First-principles data

HSE run on Y2CS (P63/mmc), (11-20) surface, 3.7 Å film finished: computed smallest direct gap = 1.682 eV
r²SCAN run on monoclinic barium iridium oxide (Ba3IrO6) (C2/m), (0 1 0) slab, 12.0 Å film (remark: not the ground state) finished: largest spin moment on one atom = 1.355 μB
PET-OMat-S+D3(BJ) (machine-learned potential) run on Ga3AlP3As (Pmm2) finished: formation energy = -0.40 eV per atom
TM run on tetragonal Ni-Ag-Al compound NiAgAl2(1 1 0) surface (P4/mmm), 6.1 Å film finished: work function = 4.59 eV
r²SCAN run on cubic Ti-Rh compound TiRh3(1 1 1) surface (Pm-3m), 13.2 Å film finished: density of states within about 0.2 eV of the Fermi level = 0.951 states/eV per atom
r2SCAN+D3(BJ)-ATM run on RuIrCu (P4/nmm), (001) surface, 10.8 Å film finished: surface energy = 3.62 J/m²
PET-OMat-S (machine-learned potential) run on tetragonal V-Co-Ni compound V3CoNi2(1 1 0) surface (P4/mmm), 8.9 Å film finished: surface energy = 2.70 J/m²
r2SCAN+SOC run on hexagonal scandium zirconium silicide (ScZrSi) (P-62m), neutral Zr vacancy (V_Zr), 27-atom cell, from the pure elements (remark: doubtful: it includes the strain energy of another functional's geometry) finished: formation energy = 2.77 eV
OFR2 run on TaMoS2Te2 (Pm), neutral Mo interstitial, 24-atom cell (remark: doubtful: the cells may differ in a second way, such as a distortion that only some of them made, so their differences needn't come from the stated change) finished: density of states within about 0.4 eV of the Fermi level = 0.405 states/eV per atom
HSE run on monoclinic LiFeSiO4 (Pc), Li-site Na (Na_Li), 1 in 4 finished: computed widest gap near the Fermi level = 4.269 eV, computed gap between filled and empty levels = 4.269 eV, net spin moment of the cell = 20 μB, largest spin moment on one atom = 4.013 μB
r²SCAN run on cubic Ta-Sn-Au compound Ta12SnAu3 (Fm-3) finished: density = 16.69 g/cm³, mean distance to the nearest neighbour = 2.682 Å, lattice constant a = 10.47 Å, mean distance from Sn to its 12 nearest neighbours = 2.867 Å, mean distance from Au to its 12 nearest neighbours = 2.945 Å
GGA-PBEsol run on Y-Pd-Cu-Zn compound Y4PdCu2Zn, (11-20)-cut slab, about 7 Å thick ({110} on the underlying cubic axes) finished: density of states within about 0.2 eV of the Fermi level = 0.883 states/eV per atom
HISS run on orthorhombic Y3AsS2 (Immm), neutral S vacancy (V_S), 30-atom cell finished: density of states within about 0.4 eV of the Fermi level = 0.326 states/eV per atom
r2SCAN+D4 run on tetragonal indium bismuth telluride (InBi3Te4) (I4/mmm), (1 0 0) slab, 12.8 Å film finished: surface energy = 0.31 J/m²
HSE run on orthorhombic Zr-Pd-Cu compound ZrPd2Cu (Pmmn), Zr-site Ta (Ta_Zr), 1 in 8 finished: density of states within about 0.4 eV of the Fermi level = 0.326 states/eV per atom
r2SCAN+D3(BJ)-ATM run on ScCuSeS (Cm) finished: static dielectric constant = 18.6
GGA-PBEsol run on orthorhombic titanium platinum nickel germanide (Ti3Pt2NiGe3) (Imm2) finished: hole mass (harmonic mean over directions) = 0.816 m_e, shear modulus (Hill average) = 70.58 GPa, Young's modulus (Hill average) = 185.2 GPa, Poisson's ratio (Hill average) = 0.312, longitudinal speed of sound in a polycrystal = 5.322 km/s, transverse speed of sound in a polycrystal = 2.784 km/s
optB86b-vdW run on monoclinic AuAsTe(0 0 1) surface (C2/m), 11.8 Å film finished: work function = 4.83 eV
GGA-PBEsol run on SnGeTe2 (C2), Sb substituting for Sn (site 2 of 3), 1 in 9 finished: computed gap between filled and empty levels = 0.000 eV
GFN1-xTB (tight binding) run on rhombohedral Nb3MoS7Se (R3m), neutral Se self-interstitial (Se_i), 36-atom cell finished: density of states within about 0.4 eV of the Fermi level = 0.782 states/eV per atom
r2SCAN+D3(BJ) run on orthorhombic YNbN2O (Pmc21) finished: formation energy = -2.15 eV per atom
r²SCAN run on tetragonal Mg2Cd3Se2Te3 (I-4m2), Mg-site Be (Be_Mg), 1 in 6 finished: lattice constant a = 4.464 Å, lattice constant c = 31.29 Å, mean distance from the doped site to its 4 nearest neighbours = 2.489 Å, change in volume per atom = -2.516 %
vdW-DF-C09 run on monoclinic chromium manganese oxide (Cr3Mn3O8) (C2/m) (remark: not the ground state; doubtful: the moment doesn't fit the electron count, so bands are partly filled on this k-mesh) finished: computed gap between filled and empty levels = 0.000 eV
rev-vdW-DF2 run on tetragonal Nb-Rh-Co compound Nb2RhCo2(1 0 0) surface (P4/mbm), 13.5 Å film finished: density of states within about 0.2 eV of the Fermi level = 0.969 states/eV per atom